DFT results

With PBE, we obtain for the ruthenium iridium silicide RuIrSi<sub>4</sub> (R-3m, No. 166) (at the lattice parameters of RuCoSi<sub>4</sub>) a D(E) averaged from about 0.2 eV below to about 0.2 eV above E<sub>F</sub> of 0.366 states/eV per atom.
Calculations on Au<sub>9</sub>Ag<sub>2</sub>CuIn<sub>3</sub> intermetallic (P3m1, No. 156) with PBE yield a D(E) averaged from about 0.4 eV below to about 0.4 eV above E<sub>F</sub> of 0.327 states/eV per atom.